Calculated properties

When Ti$_3$VC$_2$N$_2$ in Cm, no. 8 is calculated with GFN1-xTB (tight binding) (remark: without LO-TO splitting), the top zone-centre optical mode is 614 cm^-1. When CoNiAu$_2$Sn$_4$ in P2/m, no. 10 ((100) in-plane biaxial strain of +2%) is calculated with DFT (LDA), the DOS within ~0.2 eV of E$_F$ is 0.521 states/eV per atom.